Simulation summary

With r2SCAN+rVV10, we obtain for tetragonal AlCuPt₂ in I4/mmm, tetragonal a shear modulus of 84 GPa and an E of 224 GPa.
With HSE06+TS, we obtain for 2H-tantalum diselenide in P6₃/mmc, hexagonal (scheme: MBD-FI, parts: layers) an E_exf (HSE06+TS) of 33.1 meV/Å^2.
With r2SCAN+rVV10, we obtain for half-Heusler BiPtMn a shear modulus of 30 GPa and an E of 82 GPa.
Calculations on cubic thallium niobate in Fd3̄m, cubic with r2SCAN yield a mass per unit volume of 7.55 g cm⁻³, a ΔE vs. competing phases of 6 meV per atom and a cohesive energy per atom of 5.71 eV atom⁻¹.